- a single Mo adatom at a B step (with a triangular microfacet) of Ag(111): PBEsol (remark: the same calculation in r2SCAN+rVV10 missed its lab check on metal adatoms; the adatom is metastable, as it's lower once it enters or rearranges the surface) adsorption energy at the step foot, relative to the free atom (negative = bound) -3.068 eV
- one Hf adatom at the A step of Rh(111), the step with a square microfacet: RPBE (remark: the same calculation in r2SCAN+rVV10 missed its lab check on metal adatoms) adsorption energy at the step foot, relative to the free atom (negative = bound) -7.946 eV
- one Fe adatom at the A step of Ru(0001), the step with a square microfacet: r2SCAN+rVV10 (remark: this method missed its lab check on metal adatoms; the slab's magnetism may be an artefact) adsorption energy at the step foot, relative to the free atom (negative = bound) -5.178 eV
- one adsorbed Al atom at a B-type step (triangular microfacet) of Al(111) with an alternating Al–Ag step edge: RPBE (remark: the same calculation in r2SCAN+rVV10 missed its lab check on metal adatoms; the adatom is metastable, as it's lower once it enters or rearranges the surface; the added element's arrangement is assumed) adsorption energy at the step foot, relative to the free atom (negative = bound) -2.816 eV
- one W adatom at the A step of Pd(111), the step with a square microfacet: PBEsol (remark: the same calculation in r2SCAN+rVV10 missed its lab check on metal adatoms; the adatom is metastable, as it's lower once it enters or rearranges the surface) adsorption energy at the step foot, relative to the free atom (negative = bound) -8.062 eV